Simulation summary

Within r2SCAN molecular dynamics, the recoil ejection of N from the surface of bare β-Si3N4(10-10) (kick along the outward normal to the N atom, which has 2 N-Si bonds to the surface and is outermost, 1.32 nm² cell at 0 K, one trajectory after a recoil of 10.2 eV) is found to have an upward displacement of the N atom at 60.62 fs of 3.52 Å.